DFT results

At the r2SCAN+U level, monoclinic CuCrF6 (No. 13) shows a maximum atomic magnetic moment μ_max of 2.22 μ_B, a magnetisation μ0M of 0.00 T and a lowest energy among non-FM spin configurations, referenced to FM of -126 meV per magnetic atom.

At the r2SCAN+U level, rhombohedral ScWO3 (No. 161) shows a maximum atomic magnetic moment μ_max of 1.43 μ_B, a magnetisation μ0M of 0.00 T and a lowest energy among non-FM spin configurations, referenced to FM of -79 meV per magnetic atom.